First-principles data

A gold-for-nickel substitution (12-fold site) in LaNi6Cu6 (C2/m) (substituted fraction x = 1/12) was studied in TM (remark: doubtful: it includes the strain energy of another functional's geometry), where its substitutional energy equals -0.14 eV.
Within r2SCAN meta-GGA, a (010)-oriented ScAgTe2O8 surface (Cmmm) (film 7.1 angstroms in thickness) is found to have a surface energy γ of 0.29 J m-2.
Within DFT (PBEsol), a neutral zinc vacancy (site 1 of 4) in ordered Hg0.375Zn0.625Te (Cm) (supercell of 32 atoms) is found to have a computed widest DOS gap near the Fermi level EF of 0.402 eV and a computed energy gap between occupied and unoccupied states of 0.000 eV.
Ti2TaMn3 (P4/mmm) was studied in WC, where its density of states N(E) averaged over approximately EF ± 0.2 eV equals 0.880 states/eV per atom.
A neutral oxygen vacancy (next to 1 Cr, 4 Mg and 1 Ni) in Mg6CrNiO8 (P4/mmm) (32-atom host supercell, chemical potentials taken from the elemental phases) was studied in r2SCAN+rVV10, where its formation enthalpy equals 6.04 eV.
A scandium-for-selenium substitution in β-InSe (P6_3/mmc) (substituted fraction x = 1/16) was studied in DD-RSH-CAM (remark: doubtful: the moment doesn't fit the electron count, so bands are partly filled on this k-mesh), where its total magnetization of the cell equals 1.5 μ_B and its maximum local spin moment equals 0.612 μ_B.
a (10-10)-oriented UAu2 surface (P6/mmm) (film 16.6 angstroms in thickness) was studied in GAM (remark: not the ground state), where its total magnetic moment per atom equals 1.19 μB/atom.
a (100)-oriented Mg7In2Ga2 surface (C2/m) (film 3.4 angstroms in thickness) was studied in WC, where its E_vac − EF equals 3.14 eV.
Within PBEsol+SOC, a (100)-oriented Cu2Ru3O8 surface (C2/m) (film 4.7 angstroms in thickness) is found to have an E_vac − EF of 5.25 eV.
The (010) surface of CaSn2Se3 (C2/m) (6.3 Å film) was studied in PET-OMat-S (machine-learned potential), where its surface energy γ equals 0.48 J m-2.
A free-standing 2D crystal of ordered Sn0.75Ge0.25SSe (Pm) (1 monolayer) was studied in r2SCAN+D3(BJ), where its cleavage energy Ecl equals 0.30 J m-2.
Within M05-2X, a neutral fluorine vacancy in PbBiO2F (P2_1/m) (supercell of 30 atoms) (remark: doubtful: a missing or small moment may come from starting with too little spin, or none) is found to have a computed widest DOS gap near the Fermi level EF of 4.098 eV, a computed energy gap between occupied and unoccupied states of 0.000 eV, a total magnetization of the cell of 0.000 μ_B and a maximum local spin moment of 0.000 μ_B.
W4Mo4CoNi (P1) was studied in r2SCAN meta-GGA, where its total magnetic moment per atom equals 0.21 μB/atom.
Within r2SCAN meta-GGA, an antimony-for-germanium substitution in Pt7AlGe2 (I4/mmm) (substituted fraction x = 1/6) is found to have an a-axis lattice constant of 3.971 angstrom, a c-axis length of 20.50 angstrom, a ⟨d⟩ from the doped site to its 8 NNs of 2.664 angstrom and a lattice volume change on a per-atom basis of 1.986 %.
Within HSE06 hybrid DFT, Mg2LaNbN4 (Pmn2_1) is found to have a computed widest DOS gap near the Fermi level EF of 3.536 eV and a computed energy gap between occupied and unoccupied states of 3.536 eV.
Within r2SCAN meta-GGA, a barium-for-rubidium substitution in alpha-RbN3 (I4/mcm) (substituted fraction x = 1/8) is found to have an a-axis lattice constant of 6.262 angstrom, a c-axis length of 7.514 angstrom, a ⟨d⟩ from the doped site to its 8 NNs of 2.905 angstrom and a lattice volume change on a per-atom basis of -0.792 %.